Relaxed structures from a DFT study of Ti substituting for Si at the coincidence interface of Si-terminated CoSi2(111) with two sheets of graphene

They can include metastable forms and reference structures, such as a clean host or a free molecule. Learned potentials proposed many of the starting structures, and made any amorphous part.

A periodic cell (C84Co36Si71Ti), relaxed in r2SCAN+rVV10 with the first 69 atoms held:
192
Lattice="5.6295 9.7506 0 -11.259 0 0 0 0 20.6422" pbc="T T T"
C -9.938 0.454 15.361
C -2.432 0.453 15.366
C -4.844 0.918 15.366
C -1.091 0.918 15.361
C -7.257 1.382 15.364
C -3.504 1.382 15.369
C -9.669 1.847 15.358
C -5.916 1.847 15.364
C -8.33 2.31 15.364
C -0.823 2.311 15.358
C -3.235 2.775 15.366
C 0.517 2.775 15.361
C -5.648 3.239 15.358
C -1.894 3.239 15.364
C -8.061 3.704 15.366
C -4.308 3.704 15.361
C -6.72 4.168 15.361
C 0.786 4.169 15.366
C -1.627 4.632 15.364
C 2.126 4.632 15.369
C -4.04 5.097 15.358
C -0.287 5.098 15.364
C -6.452 5.561 15.358
C -2.7 5.56 15.364
C -5.112 6.025 15.361
C 2.394 6.025 15.366
C -0.019 6.489 15.358
C 3.735 6.489 15.364
C -2.432 6.954 15.366
C 1.321 6.954 15.361
C -4.844 7.419 15.366
C -1.091 7.419 15.361
C -3.504 7.883 15.369
C 4.002 7.883 15.364
C -5.916 8.348 15.364
C 1.59 8.347 15.358
C -0.823 8.812 15.358
C 2.929 8.811 15.364
C -3.236 9.276 15.366
C 0.517 9.275 15.361
C -1.895 9.74 15.364
C 5.611 9.74 15.358
Si -9.134 0.296 18.769
Si -5.378 0.299 18.769
Si -1.629 0.3 18.769
Si -3.504 3.547 18.769
Si 0.252 3.55 18.769
Si -7.258 3.551 18.769
Si -5.378 6.8 18.769
Si -1.629 6.801 18.769
Si 2.125 6.797 18.769
Co -9.133 2.464 19.424
Co -5.382 2.466 19.424
Co -1.626 2.467 19.424
Co -7.255 5.717 19.424
Co -3.503 5.714 19.424
Co 0.248 5.716 19.424
Co -5.382 8.966 19.424
Co -1.626 8.968 19.424
Co 2.126 8.964 19.424
Si -7.257 1.382 20.189
Si -3.504 1.382 20.186
Si 0.249 1.382 20.189
Si -5.38 4.632 20.189
Si -1.627 4.632 20.189
Si 2.126 4.632 20.186
Si -3.504 7.883 20.186
Si 0.249 7.883 20.189
Si 4.002 7.883 20.189
Si -9.14 2.467 1.07
Si -5.382 2.465 1.072
Si -1.638 2.466 1.071
Si -7.263 5.718 1.069
Si -3.508 5.715 1.066
Si 0.238 5.72 1.071
Si -5.39 8.97 1.067
Si -1.63 8.969 1.067
Si 2.118 8.973 1.071
Co -1.636 4.632 1.846
Co -3.51 7.885 1.83
Co 0.244 7.888 1.845
Co -7.26 1.384 1.852
Co -3.512 1.385 1.863
Co 0.24 1.388 1.853
Co -5.385 4.632 1.852
Co 2.117 4.636 1.85
Co 3.992 7.886 1.853
Si -9.14 0.299 2.575
Si -5.389 0.3 2.603
Si -1.636 0.302 2.599
Si -7.265 3.552 2.586
Si -3.51 3.552 2.606
Si 0.241 3.556 2.596
Si -5.385 6.803 2.573
Si -1.637 6.802 2.594
Si 2.113 6.801 2.593
Si -1.648 4.64 4.141
Si -3.528 7.885 4.119
Si 0.222 7.88 4.139
Si -7.276 1.382 4.15
Si -3.525 1.383 4.172
Si 0.225 1.393 4.155
Si -5.398 4.63 4.152
Si 2.099 4.635 4.151
Si 3.97 7.88 4.155
Co -9.157 0.299 4.874
Co -5.416 0.287 4.92
Co -1.633 0.291 4.913
Co -7.276 3.549 4.892
Co -3.52 3.566 4.924
Co 0.221 3.561 4.909
Co -5.403 6.801 4.872
Co -1.657 6.805 4.89
Co 2.09 6.8 4.907
Si -9.162 2.465 5.653
Si -5.399 2.464 5.668
Si -1.65 2.462 5.667
Si -7.282 5.724 5.654
Si -3.538 5.735 5.679
Si 0.214 5.724 5.693
Si -5.384 8.956 5.662
Si -1.67 8.969 5.68
Si 2.107 8.97 5.662
Si -1.68 6.817 7.111
Si -9.146 0.324 7.162
Si -5.459 0.276 7.22
Si -1.606 0.275 7.21
Si -7.287 3.555 7.194
Si -3.533 3.609 7.226
Si 0.209 3.585 7.206
Si -5.421 6.777 7.159
Si 2.067 6.797 7.204
Co -9.176 2.484 7.934
Co -5.401 2.463 7.947
Co -1.664 2.466 7.95
Co -7.304 5.724 7.94
Co -5.318 8.915 7.948
Co 2.095 8.979 7.943
Co 0.175 5.748 8.011
Co -3.543 5.82 8.016
Co -1.746 8.928 8.019
Si 3.966 7.899 8.549
Si -7.283 1.397 8.563
Si -3.534 1.386 8.55
Si 0.21 1.384 8.553
Si -5.415 4.627 8.568
Si 2.08 4.645 8.58
Si -1.68 4.571 8.679
Si 0.267 7.939 8.675
Ti -1.835 6.906 9.662
C -3.353 6.538 11.821
C -3.082 7.939 11.815
C -1.739 8.406 11.847
C -7.099 0.051 11.904
C -9.515 0.507 11.911
C -8.173 0.973 11.929
C -2.546 4.209 11.935
C -4.959 4.684 11.931
C -2.276 5.606 11.871
C -4.697 6.074 11.874
C -0.93 6.072 11.895
C -5.763 7.004 11.905
C -0.661 7.472 11.873
C 0.685 7.939 11.941
C -5.495 8.401 11.896
C -4.158 8.87 11.856
C -3.347 0.041 11.993
C -5.76 0.509 11.952
C -0.667 0.97 11.97
C -3.079 1.435 11.996
C 0.673 1.434 11.955
C -5.494 1.9 11.976
C -1.739 1.898 11.993
C -7.905 2.365 11.973
C -4.152 2.362 11.983
C -6.566 2.827 11.978
C 0.943 2.828 11.98
C -8.978 3.292 11.988
C -1.471 3.288 11.974
C -3.884 3.753 11.95
C -0.128 3.754 11.973
C -6.298 4.221 11.971
C 2.55 4.684 11.993
C -7.369 5.149 11.98
C 0.146 5.142 11.954
C 1.479 5.612 11.978
C -7.101 6.541 11.96
C 1.748 7.008 11.973
C 3.087 7.472 11.976
C 3.354 8.864 11.979
C 0.945 9.329 11.966
C 4.694 9.328 11.953

A periodic cell (C84Co36Si72), relaxed in r2SCAN+rVV10 with the first 69 atoms held:
192
Lattice="5.6295 9.7506 0 -11.259 0 0 0 0 20.6422" pbc="T T T"
C -9.938 0.454 15.361
C -2.432 0.453 15.366
C -4.844 0.918 15.366
C -1.091 0.918 15.361
C -7.257 1.382 15.364
C -3.504 1.382 15.369
C -9.669 1.847 15.358
C -5.916 1.847 15.364
C -8.33 2.31 15.364
C -0.823 2.311 15.358
C -3.235 2.775 15.366
C 0.517 2.775 15.361
C -5.648 3.239 15.358
C -1.894 3.239 15.364
C -8.061 3.704 15.366
C -4.308 3.704 15.361
C -6.72 4.168 15.361
C 0.786 4.169 15.366
C -1.627 4.632 15.364
C 2.126 4.632 15.369
C -4.04 5.097 15.358
C -0.287 5.098 15.364
C -6.452 5.561 15.358
C -2.7 5.56 15.364
C -5.112 6.025 15.361
C 2.394 6.025 15.366
C -0.019 6.489 15.358
C 3.735 6.489 15.364
C -2.432 6.954 15.366
C 1.321 6.954 15.361
C -4.844 7.419 15.366
C -1.091 7.419 15.361
C -3.504 7.883 15.369
C 4.002 7.883 15.364
C -5.916 8.348 15.364
C 1.59 8.347 15.358
C -0.823 8.812 15.358
C 2.929 8.811 15.364
C -3.236 9.276 15.366
C 0.517 9.275 15.361
C -1.895 9.74 15.364
C 5.611 9.74 15.358
Si -9.134 0.296 18.769
Si -5.378 0.299 18.769
Si -1.629 0.3 18.769
Si -3.504 3.547 18.769
Si 0.252 3.55 18.769
Si -7.258 3.551 18.769
Si -5.378 6.8 18.769
Si -1.629 6.801 18.769
Si 2.125 6.797 18.769
Co -9.133 2.464 19.424
Co -5.382 2.466 19.424
Co -1.626 2.467 19.424
Co -7.255 5.717 19.424
Co -3.503 5.714 19.424
Co 0.248 5.716 19.424
Co -5.382 8.966 19.424
Co -1.626 8.968 19.424
Co 2.126 8.964 19.424
Si -7.257 1.382 20.189
Si -3.504 1.382 20.186
Si 0.249 1.382 20.189
Si -5.38 4.632 20.189
Si -1.627 4.632 20.189
Si 2.126 4.632 20.186
Si -3.504 7.883 20.186
Si 0.249 7.883 20.189
Si 4.002 7.883 20.189
Si -9.132 2.462 1.069
Si -5.375 2.461 1.072
Si -1.63 2.454 1.069
Si -7.255 5.714 1.068
Si -3.504 5.708 1.065
Si 0.251 5.713 1.067
Si -5.388 8.968 1.064
Si -1.622 8.968 1.064
Si 2.133 8.971 1.069
Co -7.252 1.378 1.847
Co 0.248 1.381 1.85
Co -5.376 4.629 1.848
Co -1.627 4.618 1.829
Co 2.126 4.63 1.845
Co -3.508 7.884 1.817
Co 0.26 7.887 1.827
Co -3.502 1.379 1.859
Co 4.002 7.881 1.85
Si -1.626 6.797 2.535
Si -9.132 0.294 2.573
Si -5.377 0.294 2.602
Si -1.626 0.296 2.601
Si -7.255 3.546 2.582
Si -3.5 3.544 2.602
Si 0.251 3.547 2.593
Si -5.377 6.798 2.573
Si 2.125 6.796 2.59
Si -7.255 1.374 4.143
Si -5.383 4.615 4.144
Si -1.628 4.606 4.119
Si 2.124 4.619 4.14
Si -3.513 7.875 4.102
Si 0.259 7.876 4.117
Si -3.51 1.372 4.17
Si 0.247 1.376 4.153
Si 3.995 7.866 4.154
Co -1.625 6.784 4.792
Co -9.13 0.283 4.872
Co -5.397 0.275 4.919
Co -1.618 0.279 4.913
Co -7.256 3.535 4.885
Co 0.244 3.542 4.903
Co -3.504 3.554 4.92
Co -5.376 6.783 4.873
Co 2.115 6.787 4.9
Si -5.367 8.945 5.65
Si -9.134 2.449 5.652
Si -1.631 2.449 5.673
Si -5.38 2.451 5.665
Si -7.257 5.705 5.651
Si -3.511 5.718 5.655
Si 0.25 5.701 5.66
Si -1.644 8.951 5.654
Si 2.126 8.957 5.673
Si -1.627 6.785 6.942
Si -9.124 0.306 7.159
Si -5.436 0.255 7.214
Si -1.576 0.255 7.21
Si -7.253 3.533 7.187
Si -3.507 3.597 7.215
Si 0.248 3.556 7.195
Si -5.395 6.765 7.161
Si 2.105 6.775 7.193
Co -5.372 2.445 7.948
Co -9.137 2.466 7.937
Co -7.275 5.695 7.936
Co -5.3 8.905 7.928
Co -1.637 2.432 7.963
Co 0.173 5.745 8.008
Co -3.457 5.834 8.002
Co -1.719 8.845 8.001
Co 2.137 8.967 7.964
Si -7.256 1.36 8.573
Si -3.512 1.371 8.571
Si 0.247 1.367 8.569
Si -1.634 4.514 8.633
Si -5.375 4.621 8.579
Si 2.102 4.629 8.588
Si 0.335 7.925 8.643
Si 4.003 7.869 8.561
Si -1.713 6.834 9.268
C -7.566 0.028 12.048
C -3.812 0.027 12.028
C -9.978 0.491 12.016
C -6.225 0.492 12.036
C -8.638 0.956 12.025
C -1.132 0.955 12.011
C -3.544 1.42 12.026
C 0.209 1.42 12.009
C -5.957 1.885 12.024
C -2.203 1.885 12.027
C -8.37 2.349 12.02
C -4.617 2.348 12.028
C -7.03 2.813 12.018
C 0.478 2.813 12.026
C -1.935 3.276 12.048
C 1.817 3.276 12.027
C -4.349 3.74 12.035
C -0.594 3.74 12.05
C -6.762 4.206 12.017
C -5.421 4.67 12.024
C 2.086 4.67 12.036
C -7.833 5.134 12.024
C -5.153 6.063 12.033
C 3.694 6.527 12.02
C -6.225 6.991 12.017
C 2.622 7.456 12.026
C -5.957 8.385 12.011
C -4.617 8.849 12.023
C 2.889 8.849 12.019
C 0.478 9.315 12.043
C 4.229 9.313 12.007
C -3.009 4.204 12.059
C -0.325 5.132 12.075
C -2.743 5.596 12.089
C 1.013 5.598 12.057
C -1.4 6.06 12.096
C -3.814 6.527 12.066
C 1.282 6.991 12.05
C -1.131 7.459 12.094
C -3.545 7.921 12.062
C 0.211 7.922 12.065
C -2.206 8.387 12.082

A slab (C84Co36Si71Ti), relaxed in r2SCAN+rVV10 with the first 69 atoms held:
192
Lattice="5.6295 9.7506 0 -11.259 0 0 0 0 30.24" pbc="T T F"
C -9.938 0.454 9.83
C -2.432 0.453 9.834
C -4.844 0.918 9.834
C -1.091 0.918 9.83
C -7.257 1.382 9.833
C -3.504 1.382 9.837
C -9.669 1.847 9.827
C -5.916 1.847 9.832
C -8.33 2.31 9.832
C -0.823 2.311 9.827
C -3.235 2.775 9.834
C 0.517 2.775 9.83
C -5.648 3.239 9.827
C -1.894 3.239 9.832
C -8.061 3.704 9.834
C -4.308 3.704 9.83
C -6.72 4.168 9.83
C 0.786 4.169 9.834
C -1.627 4.632 9.833
C 2.126 4.632 9.837
C -4.04 5.097 9.827
C -0.287 5.098 9.832
C -6.452 5.561 9.827
C -2.7 5.56 9.832
C -5.112 6.025 9.83
C 2.394 6.025 9.834
C -0.019 6.489 9.827
C 3.735 6.489 9.832
C -2.432 6.954 9.834
C 1.321 6.954 9.83
C -4.844 7.419 9.834
C -1.091 7.419 9.83
C -3.504 7.883 9.837
C 4.002 7.883 9.833
C -5.916 8.348 9.832
C 1.59 8.347 9.827
C -0.823 8.812 9.827
C 2.929 8.811 9.832
C -3.236 9.276 9.834
C 0.517 9.275 9.83
C -1.895 9.74 9.832
C 5.611 9.74 9.827
Si -9.134 0.296 13.237
Si -5.378 0.299 13.237
Si -1.629 0.3 13.237
Si -3.504 3.547 13.237
Si 0.252 3.55 13.237
Si -7.258 3.551 13.237
Si -5.378 6.8 13.237
Si -1.629 6.801 13.237
Si 2.125 6.797 13.237
Co -9.133 2.464 13.892
Co -5.382 2.466 13.892
Co -1.626 2.467 13.892
Co -7.255 5.717 13.892
Co -3.503 5.714 13.892
Co 0.248 5.716 13.892
Co -5.382 8.966 13.892
Co -1.626 8.968 13.892
Co 2.126 8.964 13.892
Si -7.257 1.382 14.658
Si -3.504 1.382 14.655
Si 0.249 1.382 14.657
Si -5.38 4.632 14.657
Si -1.627 4.632 14.658
Si 2.126 4.632 14.655
Si -3.504 7.883 14.655
Si 0.249 7.883 14.657
Si 4.002 7.883 14.658
C -6.231 0.45 6.459
C -2.478 0.45 6.459
C -8.643 0.915 6.459
C -4.89 0.914 6.459
C -7.303 1.379 6.459
C 0.203 1.379 6.459
C -9.716 1.843 6.459
C -2.21 1.843 6.459
C -4.622 2.307 6.459
C -0.869 2.307 6.459
C -7.035 2.772 6.459
C -3.282 2.772 6.459
C -5.695 3.236 6.459
C 1.811 3.236 6.459
C -8.107 3.7 6.459
C -0.601 3.7 6.459
C -3.014 4.165 6.459
C 0.739 4.165 6.459
C -5.426 4.629 6.459
C -1.674 4.629 6.459
C -7.839 5.093 6.459
C -4.086 5.093 6.459
C -6.499 5.558 6.459
C 1.007 5.558 6.459
C -1.405 6.022 6.459
C 2.348 6.022 6.459
C -3.818 6.486 6.459
C -0.065 6.486 6.459
C -6.231 6.951 6.459
C -2.478 6.95 6.459
C -4.89 7.415 6.459
C 2.616 7.415 6.459
C 0.203 7.879 6.459
C 3.956 7.879 6.459
C -2.21 8.343 6.459
C 1.543 8.343 6.459
C -4.622 8.808 6.459
C -0.869 8.808 6.459
C -3.282 9.272 6.459
C 4.224 9.272 6.459
C 1.811 9.736 6.459
C 5.564 9.736 6.459
Si -9.136 2.465 16.176
Si -5.382 2.466 16.176
Si -1.628 2.465 16.181
Si -7.258 5.714 16.182
Si -3.506 5.713 16.177
Si 0.249 5.713 16.177
Si -5.383 8.963 16.178
Si -1.628 8.965 16.179
Si 2.127 8.963 16.177
Co -3.507 1.38 16.945
Co 0.251 1.379 16.948
Co -1.628 4.634 16.949
Co -7.258 1.382 16.959
Co -5.381 4.631 16.958
Co 2.125 4.631 16.955
Co -3.505 7.881 16.958
Co 0.249 7.881 16.959
Co 4.002 7.881 16.959
Si -9.133 0.297 17.695
Si -5.382 0.297 17.694
Si -1.629 0.304 17.703
Si -7.259 3.542 17.695
Si -3.499 3.544 17.703
Si 0.244 3.545 17.704
Si -5.376 6.8 17.696
Si -1.628 6.799 17.694
Si 2.12 6.8 17.695
Si -3.527 1.364 19.245
Si 0.249 1.365 19.248
Si -1.639 4.633 19.249
Si -7.268 1.373 19.262
Si -5.419 4.637 19.254
Si 2.138 4.636 19.252
Si 3.991 7.839 19.254
Si -3.518 7.87 19.261
Si 0.239 7.87 19.262
Co -1.639 0.25 20.003
Co -9.136 0.282 19.997
Co -5.4 0.282 19.996
Co -7.269 3.538 20.003
Co -3.549 3.556 20.004
Co 0.269 3.556 20.005
Co -5.392 6.788 20.004
Co -1.639 6.798 19.997
Co 2.114 6.787 20.003
Si -9.146 2.449 20.78
Si -5.391 2.449 20.78
Ti -1.642 2.452 20.839
Si -7.268 5.705 20.785
Si -3.509 5.707 20.78
Si 0.233 5.707 20.78
Si -5.387 8.959 20.781
Si -1.638 8.955 20.781
Si 2.111 8.958 20.78
Si -9.15 0.288 22.299
Si -5.388 0.289 22.298
Si -1.64 0.253 22.344
Si -7.269 3.538 22.306
Si -3.545 3.554 22.344
Si 0.265 3.552 22.342
Si -5.394 6.785 22.307
Si -1.639 6.782 22.299
Si 2.115 6.786 22.306
Co -9.132 2.448 23.068
Co -5.407 2.449 23.067
Co -7.27 5.702 23.067
Co -3.52 5.717 23.069
Co 0.241 5.716 23.068
Co -5.383 8.941 23.069
Co 2.102 8.942 23.067
Co -1.639 8.953 23.068
Co -1.641 2.452 23.175
Si -7.27 1.359 23.725
Si -3.532 1.36 23.737
Si 0.25 1.36 23.736
Si -5.394 4.619 23.727
Si -1.64 4.635 23.736
Si 2.112 4.618 23.727
Si -3.508 7.875 23.726
Si 0.228 7.873 23.725
Si 3.988 7.869 23.726

A slab (C84Co36Si71Ti), relaxed in r2SCAN+rVV10 with the first 69 atoms held:
192
Lattice="5.6295 9.7506 0 -11.259 0 0 0 0 30.24" pbc="T T F"
C -9.938 0.454 9.83
C -2.432 0.453 9.834
C -4.844 0.918 9.834
C -1.091 0.918 9.83
C -7.257 1.382 9.833
C -3.504 1.382 9.837
C -9.669 1.847 9.827
C -5.916 1.847 9.832
C -8.33 2.31 9.832
C -0.823 2.311 9.827
C -3.235 2.775 9.834
C 0.517 2.775 9.83
C -5.648 3.239 9.827
C -1.894 3.239 9.832
C -8.061 3.704 9.834
C -4.308 3.704 9.83
C -6.72 4.168 9.83
C 0.786 4.169 9.834
C -1.627 4.632 9.833
C 2.126 4.632 9.837
C -4.04 5.097 9.827
C -0.287 5.098 9.832
C -6.452 5.561 9.827
C -2.7 5.56 9.832
C -5.112 6.025 9.83
C 2.394 6.025 9.834
C -0.019 6.489 9.827
C 3.735 6.489 9.832
C -2.432 6.954 9.834
C 1.321 6.954 9.83
C -4.844 7.419 9.834
C -1.091 7.419 9.83
C -3.504 7.883 9.837
C 4.002 7.883 9.833
C -5.916 8.348 9.832
C 1.59 8.347 9.827
C -0.823 8.812 9.827
C 2.929 8.811 9.832
C -3.236 9.276 9.834
C 0.517 9.275 9.83
C -1.895 9.74 9.832
C 5.611 9.74 9.827
Si -9.134 0.296 13.237
Si -5.378 0.299 13.237
Si -1.629 0.3 13.237
Si -3.504 3.547 13.237
Si 0.252 3.55 13.237
Si -7.258 3.551 13.237
Si -5.378 6.8 13.237
Si -1.629 6.801 13.237
Si 2.125 6.797 13.237
Co -9.133 2.464 13.892
Co -5.382 2.466 13.892
Co -1.626 2.467 13.892
Co -7.255 5.717 13.892
Co -3.503 5.714 13.892
Co 0.248 5.716 13.892
Co -5.382 8.966 13.892
Co -1.626 8.968 13.892
Co 2.126 8.964 13.892
Si -7.257 1.382 14.658
Si -3.504 1.382 14.655
Si 0.249 1.382 14.657
Si -5.38 4.632 14.657
Si -1.627 4.632 14.658
Si 2.126 4.632 14.655
Si -3.504 7.883 14.655
Si 0.249 7.883 14.657
Si 4.002 7.883 14.658
C -6.313 0.403 6.459
C -2.56 0.403 6.46
C -8.726 0.867 6.459
C -4.973 0.867 6.459
C -7.385 1.331 6.46
C 0.121 1.331 6.459
C -9.798 1.796 6.459
C -2.292 1.796 6.459
C -4.705 2.26 6.459
C -0.952 2.26 6.459
C -7.117 2.724 6.459
C -3.364 2.724 6.46
C -5.777 3.189 6.459
C 1.729 3.189 6.459
C -8.19 3.653 6.46
C -0.683 3.653 6.459
C -3.096 4.117 6.459
C 0.657 4.117 6.459
C -5.509 4.582 6.459
C -1.756 4.582 6.46
C -7.921 5.046 6.459
C -4.168 5.046 6.459
C -6.581 5.51 6.459
C 0.925 5.51 6.459
C -1.488 5.975 6.459
C 2.265 5.974 6.46
C -3.9 6.439 6.459
C -0.147 6.439 6.459
C -6.313 6.903 6.459
C -2.56 6.903 6.46
C -4.973 7.367 6.459
C 2.534 7.368 6.459
C 0.121 7.832 6.459
C 3.874 7.832 6.46
C -2.292 8.296 6.459
C 1.461 8.296 6.459
C -4.705 8.761 6.459
C -0.952 8.76 6.459
C -3.364 9.225 6.46
C 4.142 9.225 6.459
C 1.729 9.689 6.459
C 5.482 9.689 6.459
Si -9.135 2.463 16.179
Si -5.381 2.464 16.18
Si -1.628 2.464 16.181
Si -7.256 5.714 16.178
Si -3.505 5.714 16.18
Si 0.245 5.713 16.178
Si -5.381 8.965 16.179
Si -1.629 8.965 16.179
Si 2.124 8.966 16.178
Co 2.126 4.63 16.949
Co -7.257 1.381 16.955
Co -3.504 1.381 16.953
Co 0.249 1.381 16.954
Co -5.38 4.63 16.955
Co -1.63 4.63 16.955
Co -3.505 7.882 16.953
Co 0.247 7.882 16.951
Co 4.002 7.882 16.951
Si -9.134 0.298 17.69
Si -5.381 0.297 17.689
Si -1.628 0.298 17.689
Si -7.258 3.548 17.689
Si -3.505 3.546 17.694
Si 0.249 3.549 17.689
Si -5.381 6.797 17.689
Si -1.628 6.798 17.689
Si 2.125 6.797 17.677
Si -7.267 1.373 19.258
Si -3.515 1.376 19.259
Si 0.236 1.372 19.257
Si -5.388 4.62 19.261
Si -1.642 4.62 19.26
Si 2.114 4.622 19.251
Si -3.516 7.871 19.257
Si 0.237 7.872 19.252
Si 3.99 7.871 19.252
Co -9.145 0.289 19.991
Co -5.393 0.285 19.989
Co -1.637 0.284 19.991
Co -7.273 3.54 19.989
Co -3.515 3.538 20.003
Co 0.241 3.539 19.989
Co -5.394 6.792 19.991
Co -1.637 6.792 19.99
Co 2.113 6.788 19.971
Si -1.629 2.45 20.778
Si -9.144 2.458 20.764
Si -5.401 2.45 20.777
Si -7.268 5.706 20.769
Si -3.515 5.716 20.779
Si 0.238 5.705 20.769
Si -5.393 8.955 20.765
Si -1.637 8.955 20.764
Si 2.114 8.955 20.769
Si -9.146 0.287 22.287
Si -5.388 0.289 22.29
Si -1.645 0.288 22.29
Si -7.266 3.543 22.289
Si 0.234 3.542 22.289
Si -5.394 6.784 22.291
Si -1.638 6.783 22.29
Si 2.114 6.788 22.266
Ti -3.515 3.538 22.438
Co -5.444 2.425 23.092
Co -1.588 2.424 23.094
Co -9.145 2.466 23.056
Co -7.287 5.715 23.055
Co 0.255 5.714 23.055
Co -3.516 5.763 23.095
Co -5.404 8.948 23.058
Co -1.63 8.948 23.056
Co 2.113 8.934 23.056
Si -7.332 1.334 23.733
Si -3.517 1.293 23.745
Si 0.301 1.335 23.736
Si 2.113 4.622 23.705
Si -5.461 4.66 23.744
Si -1.571 4.66 23.747
Si -3.516 7.944 23.737
Si 0.237 7.87 23.705
Si 3.987 7.87 23.707

A slab (C84Co36Si71Ti), relaxed in r2SCAN+rVV10 with the first 69 atoms held:
192
Lattice="5.6295 9.7506 0 -11.259 0 0 0 0 30.24" pbc="T T F"
C -9.938 0.454 9.83
C -2.432 0.453 9.834
C -4.844 0.918 9.834
C -1.091 0.918 9.83
C -7.257 1.382 9.833
C -3.504 1.382 9.837
C -9.669 1.847 9.827
C -5.916 1.847 9.832
C -8.33 2.31 9.832
C -0.823 2.311 9.827
C -3.235 2.775 9.834
C 0.517 2.775 9.83
C -5.648 3.239 9.827
C -1.894 3.239 9.832
C -8.061 3.704 9.834
C -4.308 3.704 9.83
C -6.72 4.168 9.83
C 0.786 4.169 9.834
C -1.627 4.632 9.833
C 2.126 4.632 9.837
C -4.04 5.097 9.827
C -0.287 5.098 9.832
C -6.452 5.561 9.827
C -2.7 5.56 9.832
C -5.112 6.025 9.83
C 2.394 6.025 9.834
C -0.019 6.489 9.827
C 3.735 6.489 9.832
C -2.432 6.954 9.834
C 1.321 6.954 9.83
C -4.844 7.419 9.834
C -1.091 7.419 9.83
C -3.504 7.883 9.837
C 4.002 7.883 9.833
C -5.916 8.348 9.832
C 1.59 8.347 9.827
C -0.823 8.812 9.827
C 2.929 8.811 9.832
C -3.236 9.276 9.834
C 0.517 9.275 9.83
C -1.895 9.74 9.832
C 5.611 9.74 9.827
Si -9.134 0.296 13.237
Si -5.378 0.299 13.237
Si -1.629 0.3 13.237
Si -3.504 3.547 13.237
Si 0.252 3.55 13.237
Si -7.258 3.551 13.237
Si -5.378 6.8 13.237
Si -1.629 6.801 13.237
Si 2.125 6.797 13.237
Co -9.133 2.464 13.892
Co -5.382 2.466 13.892
Co -1.626 2.467 13.892
Co -7.255 5.717 13.892
Co -3.503 5.714 13.892
Co 0.248 5.716 13.892
Co -5.382 8.966 13.892
Co -1.626 8.968 13.892
Co 2.126 8.964 13.892
Si -7.257 1.382 14.658
Si -3.504 1.382 14.655
Si 0.249 1.382 14.657
Si -5.38 4.632 14.657
Si -1.627 4.632 14.658
Si 2.126 4.632 14.655
Si -3.504 7.883 14.655
Si 0.249 7.883 14.657
Si 4.002 7.883 14.658
C -6.231 0.429 6.459
C -2.479 0.429 6.459
C -8.644 0.894 6.459
C -4.891 0.893 6.459
C -7.304 1.358 6.459
C 0.202 1.358 6.459
C -9.717 1.822 6.459
C -2.21 1.822 6.459
C -4.623 2.286 6.459
C -0.87 2.286 6.459
C -7.036 2.751 6.459
C -3.283 2.751 6.459
C -5.695 3.215 6.46
C 1.811 3.215 6.459
C -8.108 3.679 6.46
C -0.602 3.679 6.459
C -3.015 4.144 6.459
C 0.738 4.144 6.46
C -5.427 4.608 6.459
C -1.674 4.608 6.46
C -7.84 5.072 6.459
C -4.087 5.072 6.459
C -6.5 5.537 6.459
C 1.006 5.537 6.46
C -1.406 6.001 6.46
C 2.347 6.001 6.46
C -3.819 6.465 6.459
C -0.066 6.465 6.46
C -6.231 6.93 6.459
C -2.479 6.929 6.46
C -4.891 7.394 6.459
C 2.615 7.394 6.459
C 0.202 7.858 6.459
C 3.955 7.858 6.459
C -2.21 8.322 6.459
C 1.543 8.322 6.459
C -4.623 8.787 6.459
C -0.87 8.787 6.459
C -3.283 9.251 6.459
C 4.223 9.251 6.459
C 1.811 9.715 6.459
C 5.564 9.715 6.459
Si -9.135 2.463 16.178
Si -5.381 2.462 16.176
Si -1.627 2.464 16.178
Si -7.259 5.715 16.176
Si -3.503 5.714 16.177
Si 0.249 5.716 16.179
Si -5.381 8.964 16.179
Si -1.626 8.963 16.179
Si 2.123 8.963 16.178
Co -5.38 4.63 16.945
Co -7.258 1.379 16.956
Co -3.503 1.379 16.954
Co 0.249 1.381 16.958
Co -1.625 4.631 16.956
Co 2.123 4.63 16.954
Co -3.503 7.883 16.954
Co 0.249 7.881 16.962
Co 4.001 7.883 16.956
Si -9.135 0.298 17.694
Si -5.38 0.299 17.691
Si -1.626 0.298 17.694
Si -7.256 3.548 17.683
Si -3.505 3.549 17.683
Si 0.249 3.545 17.693
Si -5.38 6.796 17.683
Si -1.628 6.797 17.692
Si 2.126 6.797 17.691
Si -5.388 4.622 19.241
Si -7.267 1.367 19.255
Si -3.512 1.366 19.254
Si 0.241 1.371 19.26
Si -1.632 4.622 19.255
Si 2.113 4.623 19.254
Si -3.509 7.874 19.254
Si 0.24 7.87 19.261
Si 3.99 7.874 19.255
Co -9.142 0.287 20.003
Co -5.389 0.287 19.999
Co -1.636 0.287 20.002
Co -7.268 3.537 19.976
Co -3.51 3.536 19.977
Co 0.241 3.538 20.002
Co -5.388 6.791 19.978
Co -1.637 6.787 20
Co 2.117 6.787 19.999
Si -5.389 2.469 20.742
Si -7.253 5.697 20.743
Si -3.525 5.697 20.744
Si -9.135 2.459 20.764
Si -1.642 2.458 20.765
Si 0.241 5.702 20.771
Si -5.388 8.947 20.765
Si -1.638 8.956 20.771
Si 2.12 8.956 20.77
Si -9.139 0.284 22.3
Si -5.389 0.263 22.295
Si -1.639 0.284 22.3
Si -7.265 3.537 22.279
Si -3.512 3.537 22.28
Si 0.241 3.54 22.3
Si -5.388 6.787 22.281
Si -1.615 6.798 22.296
Si 2.097 6.799 22.295
Co -9.151 2.447 23.047
Co -1.626 2.447 23.048
Co -5.389 2.465 23.026
Co -7.255 5.698 23.027
Co -3.522 5.697 23.028
Co -5.389 8.965 23.048
Co 0.241 5.699 23.062
Co -1.639 8.955 23.061
Co 2.121 8.955 23.061
Si -7.248 1.379 23.69
Si -3.53 1.378 23.69
Si 0.241 1.37 23.713
Si -1.652 4.631 23.692
Si 2.134 4.631 23.69
Si -3.511 7.851 23.691
Si 0.241 7.871 23.726
Si 3.991 7.851 23.69
Ti -5.388 4.62 23.92
